First-principles data

hexagonal Hf₂NiAsP (space group P6₃/mmc) was studied in HSE, where its computed Eg equals 0.00 eV.
Within r²SCAN, rhombohedral LaScP₂ (lanthanum scandium phosphide) (space group R3̄m) is found to have a computed Eg of 0.00 eV.
hexagonal Cr₄AlGeC₂(112̄0) (space group P6̄m2) (film 5.7 angstroms in thickness) was studied in HSE, where its computed Eg equals 0.00 eV.
triclinic K₂LiAgTiS₄ (space group P1) was studied in HSE, where its computed Eg equals 1.13 eV.
Within HSE, the (100) facet of tetragonal MgNiP (magnesium nickel phosphide) (space group P4/nmm) (film 5.6 angstroms in thickness) is found to have a computed Eg of 0.00 eV.
monoclinic Li₃SbO₄(110) (space group P2/c) (film 7.6 angstroms in thickness) was studied in GGA-PBEsol, where its computed Eg equals 1.49 eV.
trigonal Cu₂TiF₆ (copper titanium fluoride) (space group P3̄1m) was studied in MS1, where its computed Eg equals 0.88 eV.
Within HSE06+D3(BJ), a two-dimensional (2D) nanosheet of monoclinic Zr₃TaSe₈ (zirconium tantalum selenide) (space group C2/m) (2 monolayers) is found to have a computed Eg of 0.00 eV.
Within HISS, a (100) film of MnAl3 (about 9 Å thick, with Ga for the outermost Al) is found to have a computed Eg of 0.00 eV.
hexagonal Hf-Rh-Pd-Al compound Hf₃RhPd₂Al₃ (space group P6̄2m) was studied in r2SCAN+D3(BJ)-ATM, where its computed Eg equals 0.00 eV.
Within GGA-PBEsol, the (110) surface of V4Cr5 (space group I4/mmm) (6.1 Å film) is found to have a computed Eg of 0.00 eV.
Within HSE12s, trigonal Tl₅In₃Te₄ (thallium indium telluride) (space group P3m1) is found to have a computed Eg of 0.00 eV.
ZnHfN2 (space group Fdd2) was studied in r2SCANh, where its computed Eg equals 3.25 eV.
rhombohedral Sc₂CF₂ (space group R3̄m) was studied in HSE06+D3, where its computed Eg equals 1.90 eV.
Within HSE, the (101) surface of Sc2BiO2 (space group I4/mmm) (10.5 Å film) is found to have a computed Eg of 0.00 eV.
Within r²SCAN, the (001) facet of monoclinic Y₂SnTe₄ (yttrium tin telluride) (space group C2/m) (film 6.8 angstroms in thickness) is found to have a computed Eg of 0.00 eV.
trigonal Sc-Ag-Au-Al compound Sc₆Ag₅AuAl₆ (space group P3) was studied in HSE, where its computed Eg equals 0.00 eV.
tetragonal Sr-Ni-Ga compound SrNi₄Ga₂(101) (space group I4/mcm) (film 5.2 angstroms in thickness) was studied in PBEsol+DMFT, where its computed Eg equals 0.00 eV.
triclinic TaSiC₂ (space group P1) was studied in HSE, where its computed Eg equals 0.00 eV.
The (100) facet of tetragonal Hg₂ZnTe₃ (mercury zinc telluride) (space group I4̄m2) (film 9.0 angstroms in thickness) was studied in HSE, where its computed Eg equals 1.51 eV.
Hf2ZrSnS8 (space group C2/m) was studied in r2SCAN+D3(BJ), where its computed Eg equals 1.02 eV.
Within HSE12s, hexagonal Hf-Ag-Zn compound HfAgZn(101̄0) (space group P6̄2m) (film 20.1 angstroms in thickness) is found to have a computed Eg of 0.00 eV.
SnPt2O6 (space group C2/m) was studied in HISS+SOC, where its computed Eg equals 4.29 eV.
Within HSEsol, monoclinic Ba₂CN₂Br₂(010) (space group C2/m) (film 11.5 angstroms in thickness) is found to have a computed Eg of 4.03 eV.
orthorhombic SrAlGaS₄ (strontium aluminum gallium sulfide) (space group I222) was studied in HSE12, where its computed Eg equals 4.86 eV.
Within GGA-PBEsol, Pb2SnMgTeS3 (space group P-1) is found to have a computed Eg of 0.24 eV.
Within HISS, MnP-type PdGe (space group Pnma) is found to have a computed Eg of 0.00 eV.
B1 CdO(001) (film 11.8 angstroms in thickness) was studied in SOGGA, where its computed Eg equals 0.00 eV. Experimentally, bulk CdO (Fm-3m) has an optical gap of 2.3 eV.
A two-dimensional (2D) nanosheet of triclinic HMnCl₃ (space group P1̄) (1 monolayer) was studied in r2SCAN+rVV10 (remark: not the ground state), where its computed Eg equals 2.88 eV.
Within HSE06+D3(BJ), a sheet of HfPt4S4Se6 (space group Cm) (2 layers) is found to have a computed Eg of 1.18 eV.
tetragonal LaRuNAs(100) (space group P4/nmm) (film 4.0 angstroms in thickness) was studied in r2SCAN+SOC, where its computed Eg equals 0.00 eV.
trigonal Co-Pd-Ni compound CoPdNi₂(112̄0) (space group P3m1) (film 6.4 angstroms in thickness) was studied in GGA-PBEsol, where its computed Eg equals 0.00 eV.